Simulation summary

1. Nb2W2CN2 (P1, No. 1): HSEsol (remark: doubtful: it includes the strain energy of another functional's geometry) energy difference ΔE with respect to the Imm2 ordered configuration -19.53 meV per atom
2. SbAs (Pmma, No. 51), ordered Pmma structure with 33% unlike-atom pairs: PBEsol+D3(BJ) (remark: doubtful: it includes the strain energy of another functional's geometry) energy difference ΔE with respect to the Imm2 ordered configuration 86.81 meV per atom
3. PbSnMgTe3 (C2/m, No. 12), ordered C2 structure with 57% unlike-atom pairs: rVV10 (remark: doubtful: it includes the strain energy of another functional's geometry) energy difference ΔE with respect to the Imm2 ordered configuration -6.861 meV per atom
4. CsTlTcFCl5 (P42mc): HSE06 (remark: doubtful: it includes the strain energy of another functional's geometry) energy difference ΔE with respect to the Imm2 ordered configuration -2.540 meV per atom
5. CsRbCd2SbAs (Amm2, No. 38): LDA (remark: doubtful: it includes the strain energy of another functional's geometry) energy difference ΔE with respect to the Imm2 ordered configuration -4.333 meV per atom
6. LaYAl2O6 (Pmma, No. 51), ordered Pmma structure with 33% unlike-atom pairs: MACE-MPA-0 (machine-learned potential) energy difference ΔE with respect to the Imm2 ordered configuration 5.859 meV per atom
7. SnSc2Se2Te2 (C2, No. 5), ordered variant in C2: LC-ωPBE (remark: doubtful: it includes the strain energy of another functional's geometry) energy difference ΔE with respect to the Imm2 ordered configuration -23.99 meV per atom
8. Hg3S2Te (Cm, No. 8): AM05 (remark: doubtful: it includes the strain energy of another functional's geometry) energy difference ΔE with respect to the Imm2 ordered configuration 0.035 meV per atom
9. ZrTiAs2Se2 (C2/c, No. 15): MS-B86bl (remark: doubtful: it includes the strain energy of another functional's geometry) energy difference ΔE with respect to the Imm2 ordered configuration 4.070 meV per atom
10. Ta2InSe2S2 (Cc, No. 9), ordered Cc structure with 71% unlike-atom pairs: LDA (remark: doubtful: it includes the strain energy of another functional's geometry) energy difference ΔE with respect to the Imm2 ordered configuration 20.18 meV per atom
11. BiSb3Te6 (C2/m, No. 12), ordered C2/m structure with 37% unlike-atom pairs: PBEsol (remark: doubtful: the cells may differ in a second way, such as a distortion that only some of them made, so their differences needn't come from the stated change) energy difference ΔE with respect to the Imm2 ordered configuration 1.240 meV per atom
12. Pb2CdS2Se (C2/m): r2SCAN+SOC (remark: doubtful: it includes the strain energy of another functional's geometry) energy difference ΔE with respect to the Imm2 ordered configuration -1.825 meV per atom
13. ordered PbSe0.75Te0.25 (Cmmm, No. 65): HSE06 (remark: doubtful: it includes the strain energy of another functional's geometry) energy difference ΔE with respect to the Imm2 ordered configuration -5.477 meV per atom
14. MgCdHgS3 (C222): B3PW91 (remark: doubtful: it includes the strain energy of another functional's geometry) energy difference ΔE with respect to the Imm2 ordered configuration 0.237 meV per atom
15. ordered WS0.5Se1.5 (Cm, No. 8): HSE06+D3(BJ) (remark: doubtful: it includes the strain energy of another functional's geometry) energy difference ΔE with respect to the Imm2 ordered configuration -1.258 meV per atom
16. SrMg2Ti2O7 (Cm), Cm order with 50% unlike pairs: AM05 (remark: doubtful: it includes the strain energy of another functional's geometry) energy difference ΔE with respect to the Imm2 ordered configuration 90.73 meV per atom
17. YSc2In2N5 (C2/c, No. 15): PBEsol energy difference ΔE with respect to the Imm2 ordered configuration -1.670 meV per atom
18. Sr4MgZn3Ge4 (Pmm2, No. 25): PET-OMat-S (machine-learned potential) energy difference ΔE with respect to the Imm2 ordered configuration 0.944 meV per atom
19. SnPb2STe2 (C2/m, No. 12), ordered variant in Immm: RPA@r2SCAN energy difference ΔE with respect to the Imm2 ordered configuration 12.64 meV per atom
20. Hf2TiVO8 (Immm, No. 71): SevenNet-l3i5 (machine-learned potential) energy difference ΔE with respect to the Imm2 ordered configuration 5.555 meV per atom
21. Cd3S2Te (Cm, No. 8), ordered variant in Cm: optB88-vdW (remark: doubtful: it includes the strain energy of another functional's geometry) energy difference ΔE with respect to the Imm2 ordered configuration 0.007 meV per atom
22. Cu2GeS3 (Cm, No. 8), ordered variant in Cm: AM05 (remark: doubtful: it includes the strain energy of another functional's geometry) energy difference ΔE with respect to the Imm2 ordered configuration 74.41 meV per atom
23. NiSi2P3 (Cm, No. 8), ordered variant in Cm: LDA (remark: doubtful: it includes the strain energy of another functional's geometry) energy difference ΔE with respect to the Imm2 ordered configuration 45.00 meV per atom
24. Ti4Ag3Au5 (I4mm, No. 107), ordered I4mm structure with 60% unlike-atom pairs: TPSS (remark: doubtful: it includes the strain energy of another functional's geometry) energy difference ΔE with respect to the Imm2 ordered configuration 1.356 meV per atom